With transition-state theory on HSE06-D3(BJ)//r2SCAN+rVV10, we obtain for the etch step Cl2(g) → Cl (near the surface, with no covalent bond to it) + Cl (on a further Si), with none of the surface's bonds parted (the first reaction of Cl2 near the Si-Ge back bond of (*Ge)SiCl3; once the site has reacted with 2 Cl2; Ge in place of two of the site's Si neighbours) on Si(100)-(2×1), with one Cl on each dimer atom (1.18 nm² cell) (remark: r2SCAN+rVV10 missed its lab check on barriers; a higher saddle may lie on the way; another bond may react more easily; includes the strain of a crowded layer) a log10 of the rate in s⁻¹ at which a free site reacts over the barrier with the gas at 1 Torr, 25 °C of -20.7, a log10 of the rate in s⁻¹ at which a free site reacts over the barrier with the gas at 1 Torr, 250 °C of -10.8, a log10 of the rate in s⁻¹ at which a free site reacts over the barrier with the gas at 1 Torr, 600 °C of -5.3, a lg(k/s⁻¹) at 25 °C, reactant already adsorbed of -14.5 and a lg(k/s⁻¹) at 250 °C, reactant already adsorbed of -3.4. Calculations on the etch step (*O)3Si(SH) + HF(g) → (*O)2SiF(SH) + *OH (HF breaking the Si-O back bond) on α-cristobalite SiO2(101) with 4.9 single silanols per nm² (1.63 nm² cell) with transition-state theory on rev-vdW-DF2//r2SCAN+rVV10 (remark: r2SCAN+rVV10 missed its lab check on barriers) yield a log base 10 of the number of barrier crossings per second per open site from the gas at 25 °C and 1 Torr of -10.8, a log base 10 of the number of barrier crossings per second per open site from the gas at 250 °C and 1 Torr of -5.3, a log base 10 of the number of barrier crossings per second per open site from the gas at 600 °C and 1 Torr of -2.3, a log10 of the rate constant in s⁻¹ for passage from the adsorbed state through the TS at 25 °C of -8.7, a log10 of the rate constant in s⁻¹ for passage from the adsorbed state through the TS at 250 °C of 0.1 and a log10 of the rate constant in s⁻¹ for passage from the adsorbed state through the TS at 600 °C of 4.8. Calculations on the reaction Si-H* + MoO2Cl2 → Si-MoO2Cl* + HCl (ligand exchange on a hydrogen-ended surface) on (2×1)-reconstructed Si0.5Ge0.5(100) surface with each dimer atom capped by a single hydrogen atom (lateral cell area of 1.22 nm²) with transition-state theory on HSE06-D3(BJ)//r2SCAN+rVV10 with a ωB97M-V cluster correction (remark: not checked against measurements; one random arrangement of the alloy) yield a decadic logarithm of the rate per available site in 1/s, from the gas phase over the barrier, at 1 Torr and 100 °C of -10.1, a decadic logarithm of the rate per available site in 1/s, from the gas phase over the barrier, at 1 Torr and 200 °C of -7.7, a decadic logarithm of the rate per available site in 1/s, from the gas phase over the barrier, at 1 Torr and 300 °C of -6.1, a decadic logarithm of the rate per available site in 1/s, from the gas phase over the barrier, at 1 Torr and 400 °C of -5.0, a common logarithm of the rate constant in s⁻¹ for the adsorbed reactant to cross the barrier at 100 °C of -5.9 and a common logarithm of the rate constant in s⁻¹ for the adsorbed reactant to cross the barrier at 200 °C of -1.9.